DFT results

CsRbBr2 (space group P4/mmm) was studied in r²SCAN+D3(BJ) (remark: doubtful: it includes the strain energy of another functional's geometry), where its ΔE_mix vs. Fm-3m RbBr and Fm-3m CsBr equals 13.49 meV per atom.